| crystal | symmetry | system | functional | result |
|---|---|---|---|---|
| Pd2Ta | Cmcm | (001) in-plane biaxial strain of +1.6%, no out-of-plane cell relaxation | DFT-LDA | mean density of states in a window of roughly ±0.2 eV centred on EF 0.703 states/eV per atom; strain energy 13.75 meV/atom; average of the two in-plane principal stresses (tension taken as positive) 8.552 GPa |
| Pb3Ge3Si2 | Pmm2 | - | optPBE-vdW | mean density of states in a window of roughly ±0.2 eV centred on EF 0.163 states/eV per atom |